Computed values

crystal  space group  case  theory  remark  result
LaAt3  No. 63  ultrathin sheet, 1 ML  r2SCAN+D4  -  cleavage energy Ecl 0.18 J/m^2
manganese germanide MnGe2  No. 69  -  DFT (LDA)  -  V/N 13.1 Å3/atom
argutite (GeO2)  -  (100) surface, 4.4 Å thin film  DFT-r2SCAN  -  E_vac − E_CBM 5.77 eV
V3C2  Cmcm  (010) surface, 13.9 Å film  DFT-PBEsol  -  surface energy 4.10 J/m^2
MgCu2Zn4 intermetallic  No. 166  (10-11) surface, 10.8 Å thin film  DFT-r2SCAN  doubtful: the cells may differ in a second way, such as a distortion that only some of them made, so their differences needn't come from the stated change  electronic density of states near the Fermi level (within about 0.2 eV) 0.288 states/eV per atom
barium palladium phosphide BaPdP  No. 187  neutral antisite barium on the palladium sublattice, 24-atom supercell, referenced to the pure elements  DFT-r2SCAN  -  energy of formation 2.03 eV
pyrochlore Ca2Ta2O7  -  iron atom occupying a tantalum lattice site, 1/8 substitution  r2SCAN+rVV10  -  M_tot per cell 3 Bohr magnetons; highest spin moment of any atom 2.413 Bohr magnetons
scandium carbide Sc2C  No. 164  calcium atom occupying a scandium lattice site, 1/18 substitution  optB86b-vdW  doubtful: it includes the strain energy of another functional's geometry  substitution energy 1.21 eV